Relaxed structures from a DFT study of Ga on Mg's site next to Sc on Mg's site in MgO (Fm-3m)

They can include metastable forms, forms that only their symmetry keeps from distorting, and reference structures, such as a clean host or a free molecule. Many lattices were held, and may come from another functional. Learned potentials proposed many of the starting structures, and made any amorphous part.

A supercell with the defect (1 Ga, 78 Mg, 80 O and 1 Sc atoms, charge +1, net moment 1 μB), relaxed in HSE06:
160
Lattice="4.2038 8.4076 -8.4076 8.4076 8.4076 4.2038 8.4076 -8.4076 4.2038" pbc="T T T"
O 8.404 4.205 -6.305
O 6.322 6.321 -6.305
Ga 4.3 6.403 -6.306
Mg 6.346 8.449 -6.306
O 8.407 2.101 -4.204
Mg 10.507 2.105 -4.204
O 2.111 4.215 -4.214
Mg 4.243 4.191 -4.176
O 6.305 4.207 -4.209
Mg 8.41 4.2 -4.202
O 10.508 4.202 -4.204
Mg 6.326 6.311 -4.17
O 8.407 6.306 -4.203
Mg 10.509 6.301 -4.202
O 6.308 8.411 -4.205
Mg 8.41 8.405 -4.202
O 10.509 8.405 -4.202
O 8.414 10.516 -4.202
Mg 10.514 10.476 -4.232
O 10.52 12.622 -4.195
O 4.218 6.321 -4.142
Mg 6.292 0.011 -2.102
O 8.383 0.016 -2.102
Mg 10.476 0.016 -2.102
O 12.627 0.018 -2.102
O 2.101 2.107 -2.104
Mg 4.205 2.099 -2.096
O 6.3 2.106 -2.102
Mg 8.4 2.106 -2.102
O 10.51 2.099 -2.102
Mg 12.61 2.128 -2.103
O 14.717 2.11 -2.101
O 4.202 4.202 -2.1
Mg 6.31 4.202 -2.093
O 8.406 4.202 -2.103
Mg 10.506 4.203 -2.103
O 12.61 4.205 -2.103
Mg 14.71 4.207 -2.108
O 6.312 6.306 -2.091
Mg 8.41 6.301 -2.096
O 10.507 6.302 -2.103
Mg 12.609 6.3 -2.105
O 14.711 6.301 -2.106
O 8.408 8.408 -2.103
Mg 10.505 8.385 -2.103
O 12.607 8.394 -2.104
Mg 14.723 8.393 -2.104
Mg 12.644 10.432 -2.103
Mg 8.38 10.483 -2.103
O 10.497 10.514 -2.103
O 14.728 10.486 -2.102
O 12.626 12.45 -2.102
Sc 10.535 12.637 -2.103
Mg 14.728 12.577 -2.101
Mg 6.294 -2.099 0.007
O 8.391 -2.105 0.009
Mg 10.496 -2.062 0.028
O 2.102 0.003 0.003
Mg 4.207 0.003 -0.002
O 6.3 0.001 0
Mg 8.395 0.005 0.002
O 10.512 0.001 -0.005
Mg 12.616 0.022 0.033
Mg 2.104 2.108 -0.003
O 4.203 2.103 0.002
Mg 6.305 2.103 -0.002
O 8.406 2.101 0
Mg 10.507 2.105 -0.001
O 12.612 2.103 -0.001
Mg 14.71 2.105 0.001
Mg 4.205 4.202 0.002
O 6.306 4.204 0
Mg 8.41 4.199 -0.004
O 10.509 4.201 -0.003
Mg 12.607 4.204 -0.001
O 14.71 4.203 0.002
Mg 16.782 4.208 -0.029
Mg 6.307 6.307 0
O 8.41 6.305 -0.003
Mg 10.513 6.3 -0.004
O 12.61 6.302 -0.003
Mg 14.702 6.307 -0.01
O 16.801 6.302 -0.011
Mg 18.906 6.346 -0.029
Mg 8.406 8.407 -0.001
O 10.509 8.406 -0.005
Mg 12.613 8.396 0.006
O 14.708 8.403 0
Mg 16.805 8.412 -0.004
O 18.921 8.409 0.005
Mg 10.512 10.477 0.027
O 12.607 10.495 0.009
Mg 14.716 10.499 0.004
Mg 6.299 -4.207 2.108
O 8.41 -4.204 2.099
Mg 10.511 -4.2 2.119
Mg 4.226 -2.103 2.105
O 6.303 -2.104 2.105
Mg 8.4 -2.101 2.106
O 10.505 -2.103 2.103
Mg 12.614 -2.099 2.134
O 4.21 0.004 2.104
Mg 6.307 -0.003 2.098
O 8.406 -0.003 2.098
Mg 10.507 0.004 2.11
O 12.611 0.007 2.113
Mg 14.711 -0.001 2.109
Mg 4.21 2.109 2.098
O 6.306 2.107 2.103
Mg 8.411 2.096 2.095
O 10.51 2.101 2.101
Mg 12.608 2.104 2.108
O 14.712 2.103 2.102
O 4.209 4.204 2.103
Mg 6.311 4.207 2.083
O 8.409 4.2 2.099
Mg 10.515 4.2 2.091
O 12.607 4.202 2.103
Mg 14.69 4.199 2.102
O 16.819 4.192 2.101
O 6.306 6.305 2.099
Mg 8.413 6.308 2.07
O 10.517 6.305 2.091
Mg 12.611 6.304 2.097
O 14.7 6.302 2.102
Mg 16.738 6.34 2.101
O 18.755 6.322 2.102
O 8.409 8.417 2.09
Mg 10.512 8.406 2.1
O 12.608 8.405 2.105
O 8.422 6.321 4.142
O 8.409 -6.304 4.203
Mg 8.405 -4.202 4.202
O 10.51 -4.203 4.204
O 8.405 -2.105 4.202
Mg 10.505 -2.102 4.206
O 12.611 -2.103 4.207
Mg 8.41 -0.012 4.195
O 10.509 -0.006 4.204
Mg 12.612 0.002 4.207
O 14.715 0.002 4.203
O 8.405 2.086 4.193
Mg 10.514 2.089 4.201
O 12.611 2.103 4.206
Mg 14.708 2.1 4.207
O 16.821 2.111 4.199
Mg 8.448 4.191 4.175
O 10.51 4.206 4.209
Mg 12.61 4.201 4.206
O 14.709 4.203 4.203
Mg 16.779 4.207 4.231
Mg 10.53 6.31 4.172
O 12.61 6.305 4.207
Mg 12.608 -2.101 6.299
O 12.617 -0.005 6.306
Mg 14.713 0.005 6.297
Mg 12.615 2.095 6.307
O 14.714 2.103 6.305
Mg 16.813 2.106 6.304
Mg 16.82 0.022 8.375
